Calculated properties

Al3YN4 (space group Cm, No. 8), Pd on the Y site, ordered alloy by DD-RSH-CAM (remark: less sure for a partly filled d or f shell; a charge may not be stable) -> (2-/3-) triple acceptor level above the valence band 4.24 eV, (2-/3-) triple acceptor level below the conduction band 0.02 eV
gas-phase dissociative electron attachment e⁻ + Cu(acac)(PMe3) → Cu(PMe3) + acac⁻, acac: acetylacetonato by B2GP-PLYP-D3(BJ)//ωB97X-D3(BJ) (remark: not checked against measurements) -> 0 K thermochemical threshold energy 1.77 eV
neutral Si–O bond hydrolysis in SiF3–OSiH3 (SiO2 cluster model) in water, in neat water with 4 additional explicit waters, associative route by ωB97M-V/SMD//B3LYP-D4 (remark: this method missed its lab check; the change with temperature is unreliable) -> Δ‡G at 80 °C (greatest increase from the reactants or any preceding local minimum) 41.8 kJ/mol, log₁₀(k_TST/s⁻¹) per bond (pure H₂O, 80 °C) 6.7, Δ‡G at 160 °C (greatest increase from the reactants or any preceding local minimum) 55.5 kJ/mol, log₁₀(k_TST/s⁻¹) per bond (pure H₂O, 160 °C) 6.3
reaction MoCp(CO)2(NO)* + O* → Mo(cyclo[CCHCHCHCH])(CO)2(NO)* + OH* on Mo(110) precovered with 4.6 O per nm², periodic surface cell of 1.75 square nanometres by harmonic transition-state theory on RPBE//rev-vdW-DF2 (remark: the barrier may be too high, as the path starts above the reactants' lowest state; may be too fast, as any rise to the separated fragments isn't counted) -> log10 of the forward rate constant in s⁻¹ at 200 °C, per site at unit coverages -17.7, log10 of the forward rate constant in s⁻¹ at 300 °C, per site at unit coverages -12.2, log10 of the forward rate constant in s⁻¹ at 400 °C, per site at unit coverages -8.4
the reaction CCCH2CH2C(O)O* → CCCH2CH2CO* + O* on Ir(100) by RPBE//rev-vdW-DF2 -> Ea from the adsorbed reactant 0.53 eV
gaseous Pt(NH2)(acac), name: (acetylacetonato)(amido)platinum by B2GP-PLYP-D3(BJ)//ωB97X-D3(BJ) (remark: not checked against measurements; spin-contaminated) -> VIE 7.99 eV
In replacing Hf near the interface of an amorphous HfO2 layer on amorphous InGa3Zn2O8, 7-coordinated site (all O) in amorphous HfO2, 5.7 Å away from interface 2 by TASK (remark: one site in one model; one charge is only metastable; the glass itself may hold the carrier; includes a wider rearrangement of the stack; the same calculation in HSE06 missed its lab check) -> (0/-1) charge transition level above the a-InGa3Zn2O8 VBM -0.66 eV
non-crystalline Ga2O3, Ga atom (bonded to 6 O; to 4 O without the defect; 3.91 Å from the defect) at an O vacancy (charge +2; the missing O was bonded to 3 Ga; nearest metals Ga at 1.6 Å, Ga at 2.5 Å, Ga at 2.7 Å, Ga at 3.2 Å and Ga at 3.3 Å) by LAK on r2SCAN geometries (remark: such values missed their lab check; a learned potential made the glass) -> ⁷¹Ga C_Q 14.6 MHz
bare RuAl(110), ordered monolayer of the phosphonic acid C11H25O3P (R-PO(OH)2 → RPO3H* + ½ H2, R = undecyl), 3.99 molecules per nm², 1 per cell by rev-vdW-DF2 (remark: not checked against measurements; r2SCAN+rVV10's magnetism here may be an artefact) -> monolayer formation energy per molecule from the uncoated substrate and the vapor (negative values favorable) -2.73 eV, energy change per unit area on reaction of the gas with the uncoated surface (negative if energy is released) -10.9 eV/nm², surface work function prior to functionalisation 4.95 eV
amorphous In-Ga-Zn oxide (In:Ga:Zn = 3:1:2), In atom (bonded to 6 O; to 5 O without the defect; 3.94 Å from the defect) at an O vacancy (charge 0; the missing O was bonded to 4 In; nearest metals In at 2.0 Å, In at 2.1 Å, In at 2.2 Å, In at 2.6 Å and Ga at 3.5 Å) by LAK on r2SCAN geometries (remark: such values missed their lab check, which had only other elements; a learned potential made the glass; includes a lasting rearrangement of the glass) -> C_Q (e²qQ/h) of ¹¹⁵In 110 MHz
Hf(CH2)* → Hf* + CH2* on the Si-terminated HfSi(210) surface (b < c < a setting) by harmonic transition-state theory on rev-vdW-DF2 (remark: this method missed its lab check on barriers) -> log10 of the forward rate coefficient in s⁻¹ at 200 °C 2.5, log10 of the forward rate coefficient in s⁻¹ at 300 °C 4.2, log10 of the forward rate coefficient in s⁻¹ at 400 °C 5.3, log10 of the reverse reaction rate per site in s⁻¹ at unit coverages and 300 °C 8.1
AlN with dual cation substitution by Ca (4.17%) and Ge (4.17%) in the layered-hexagonal (h-BN-type) phase, layers held planar, relaxed lattice parameters and positions (zero stress), one Al44Ca2Ge2N48 SQS, no configurational averaging by HSE06 on r2SCAN+rVV10 geometries (remark: not checked against measurements) -> energy relative to the wurtzite phase 241.0 meV per formula unit
pristine InAs(110) surface, reaction TiCl4 → TiCl3* + Cl* (dissociative adsorption), 1.57 nm² simulation cell by r2SCAN+rVV10 -> Bader charge of reacting In (TS) 1.00 e, Bader charge of reacting As (TS) -0.92 e, Bader charge of reacting Ti (TS) 1.89 e, Bader charge of reacting Cl (TS) -0.65 e
Si(CH3)2 adsorbed on Pt(111) by rev-vdW-DF2 (remark: this method missed its lab check) -> E_f [CH4(g)/SiH4(g)/H2(g) reference] -1.69 eV
amorphous SiOCN with 11% H (modelled as Si40O40N18C10H14), reaction Si-N + CH3OH → Si-OCH3 + H-N of one molecule with one Si-N bond, at one 1.72 Å bond picked as typical, with the attacked Si bonded to 2 O and 2 N, and the leaving N to 3 Si at angles of 122° and 127° to the bond by rev-vdW-DF2 on r2SCAN+rVV10 geometries (remark: the same calculation in r2SCAN+rVV10 missed its lab check on reaction energies; the glass is a bond-switching model; other bonds change too; the attacked bond doesn't fully break) -> product-state energy with the free molecule plus empty glass as the zero of energy (negative = more stable) 1.06 eV
gas-phase dissociative electron attachment e⁻ + NbF4(OiPr) → NbF4 + OiPr⁻ by PBE0-D3(BJ)//ωB97X-D3(BJ) (remark: not checked against measurements) -> 0 K thermochemical threshold energy 2.27 eV
otherwise H-passivated (110) surface of Ge, band of the antisymmetric Si-H stretch of SiH3 bonded to Si (one mode per cell) at the reacting site after the step Si2H6(g) → Si2H5* + H* (at two bonded surface atoms (bare Ge and bare Ge)), slab model with a cell area of 1.4 nm² by GGA-PBEsol (remark: not checked against measurements; the product may have lower forms) -> IR intensity per cell from the dynamic dipole normal to the surface 0.4 km/mol
reaction Ni(CH2CHCH2)(Cp)* → Ni(cyclo[CCHCHCHCH])(CH2CHCH2)* + H* on Al/Ni-terminated NiAl(110) precovered with 22.4 Ni per nm², periodic surface cell of 0.94 square nanometres by optB88-vdW//rev-vdW-DF2 (remark: the same calculation in rev-vdW-DF2 missed its lab check on clean surfaces' barriers; the surface itself rearranges; the program warned about an electronic state; an adsorbate's ring lies on the surface, and has nearly left its metal; an adsorbed state may be short-lived; the barrier may be too high, as the path starts above the reactants' lowest state; only an estimate, as no saddle converged) -> Ea from the adsorbed reactant 1.23 eV
CH3CHCH2* → CH3CCH2* + H* step on a η2-CuAl(001) slab with Al/Cu termination, Miller indices referred to axes b < c < a by rev-vdW-DF2 (remark: this method missed its lab check) -> Ea from the adsorbed reactant 1.22 eV, transition-state energy referenced to the vapour-phase reactant -0.05 eV
reaction Ru(hfac)2(CO)2* → Ru(hfac)(CO)2* + hfac* on Ru(0001) precovered with 5.0 H per nm², 1.59 nm² cell, hfac: hexafluoroacetylacetonate by RPBE//rev-vdW-DF2 (remark: the search may have missed a lower arrangement of the layer; any barrier to entering the layer is left out; DFT didn't follow the whole path; the top lies below the separated reactants or products) -> transition-state energy referenced to the vapour-phase reactant 1.24 eV
zircon-type HfSiO4, interstitial Pt atom, each chemical potential set to the energy per atom of the pure element by rev-vdW-DF2 with HSE06 band edges (remark: a lower state may be missing; not checked against measurements) -> formation energy (EF = Eg/2) 6.38 eV, defect charge state q (EF at midgap) 0.00 e
wurtzite AlN (space group P63mc), Hf on Al's site next to interstitial H, charge -1, C1 symmetry, local vibrational mode: the 3rd highest of 3 by HSE06 at r2SCAN's lattice -> harmonic vibrational frequency 1275 cm-1
fluorinated (10-10) facet of wurtzite-phase ZnO carrying 11.9 F per square nanometre, ligand transfer F* + SiCl3(CH3) → Cl* + SiFCl2(CH3), which hands Cl to a top Zn atom (originally bonded to 4 F and 1 O), in-plane supercell area: 1.34 nm2 by ωB97M-V//r2SCAN+rVV10 (remark: not checked against measurements; the surface is metastable, as it has a lower form) -> E(most strongly bound state found) − E(separated reactants) -1.69 eV, energy change from the most tightly bound state found to the separated products 0.65 eV
amorphous indium-gallium oxide (3:1 In:Ga), O atom (bonded to 3 In and 1 Ga at 1.88 to 2.35 Å), melt-quench model no. 7, without defects by r2SCAN with semicore states (remark: such values missed their lab check; a learned potential made the glass) -> ¹⁷O quadrupole coupling C_Q (eQV_zz/h) 3.63 MHz
amorphous indium-gallium oxide (1:1 In:Ga), In atom (bonded to 6 O; 3.66 Å from the defect) at an O vacancy holding two H (charge 0; as two H on metals; the missing O was bonded to 3 In and 1 Ga; nearest metals In at 1.9 Å, In at 2.1 Å, Ga at 2.4 Å, In at 2.5 Å and In at 3.9 Å) by LAK on r2SCAN geometries (remark: such values missed their lab check, which had only other elements; a learned potential made the glass) -> C_Q (e²qQ/h) of ¹¹⁵In -80 MHz
one helium atom on suspended defect-free monolayer 1H-MoTe2 by RPBE-D3(0) on r2SCAN+rVV10 geometries (remark: r2SCAN+rVV10 missed its lab check on the few such cases measured) -> energy of physisorption (negative if energetically favourable) -0.028 eV, E_ads at the in-pore minimum (free-gas reference, negative if exothermic) 3.45 eV
otherwise bare Si(001)-2×1, band of the bend of SiH bonded to three Si (2 modes per cell) at the reacting site before the step Br* + H* → HBr(g) (at the two atoms of one dimer (Si-Br and Si-H)), slab model with a cell area of 2.4 nm² by r2SCAN+rVV10 (remark: not checked against measurements) -> IR intensity per cell from the dynamic dipole normal to the surface 0.0 km/mol
Mo(PF3)6/Si3H8 thermal ALD process for MoSi2 on Si-terminated hexagonal MoSi2(10-11), doses: 10 Pa for 2 s then 100 Pa for 10 s, with 5 s purges by a mean-field microkinetic model on r2SCAN+rVV10//rev-vdW-DF2 (worse than guessing on published processes) (remark: this model missed its lab check; no growth of MoSi2; that may be false, as this functional puts deposition too far uphill) -> net Mo GPC at 100 °C 0.00 atoms/nm², net Si GPC at 100 °C 0.00 atoms/nm², net Mo GPC at 200 °C 0.00 atoms/nm², net Si GPC at 200 °C 0.00 atoms/nm², net Mo GPC at 300 °C 0.00 atoms/nm², net Si GPC at 300 °C 0.00 atoms/nm²
cubic Sc2O3 (space group Ia-3, No. 206), interstitial K atom by r²SCAN (remark: a lower state may be missing) -> unpaired-spin count for q = +1 0.0, unpaired-spin count for q = 0 1, K local moment for q = 0 (PAW sphere) 0.01 Bohr magnetons
amorphous In-Ga-Zn-O (In:Ga:Zn = 1:2:1), O atom (bonded to 1 Ga and 2 Zn; 1.94 Å from the defect) at interstitial H (charge -1; as a hydroxyl; nearest metals Ga at 2.3 Å, Ga at 2.3 Å, Zn at 2.8 Å, Zn at 3.0 Å and In at 3.0 Å) by r²SCAN (remark: not checked against measurements; a learned potential made the glass; metals trap two of the electrons, and in HSE06 such forms are almost never as stable as charge +1; includes a lasting rearrangement of the glass; without the cell's charged background, about 0.2 eV higher per unit of positive charge; with the core hole its sign may differ) -> O 1s binding energy shift without final-state effects, relative to the O average in the defect-free film -0.52 eV, O 1s binding energy shift in the initial-state approximation, relative to the same atom without the defect -0.28 eV
hydroxylated α-Al2O3(0001) slab bearing 15.3 bridge-bonded OH per nm², etch step *Al + *OH + HF(g) + HF(g) → *Al-F + HF(g) + H2O(g) (HF turning OH into H2O, with a second HF as the proton's relay), in-plane supercell area: 1.37 nm2 by ωB97M-V//r2SCAN+rVV10 (remark: not checked against measurements) -> energy of the separated products relative to the separated reactants, at the most favourable site found -0.69 eV
the gas-phase ligand exchange Ti(CH3)2Cp2 + AlCl3 → Ti(CH3)Cp2Cl + Al(CH3)Cl2 by ωB97M-V//ωB97X-D3(BJ) (remark: not checked against measurements; the saddle lies below the separated products) -> enthalpic barrier at 298 K from infinitely separated reactants along the singlet reaction path -60.5 kJ/mol